| Crystal | Space group | Method | Result |
|---|---|---|---|
| NH4At | Imm2 | PBEsol | theoretical energy gap 2.96 eV |
| orthorhombic Pd2TaHf3Sb6 | Fmm2, No. 42 | PET-MAD-S 1.6 (machine-learned potential) | formation energy -0.43 eV/atom |